Simulation summary

With PBE, we obtain for Al2NiRh (space group P4/mmm) (at 3 GPa) (remark: without LO-TO splitting) an ω_max(Γ) of 396 cm^-1.